Simulation summary

Within PET-OMat-S (machine-learned potential), Pd3Co5 (R3m, rhombohedral) (pressurized to 5 GPa) is found to have a volume per atom of 12.4 Å^3/atom.

Within SevenNet-l3i5 (machine-learned potential), Y2NOCl (P3m1) is found to have a volume per atom of 18.1 Å^3/atom.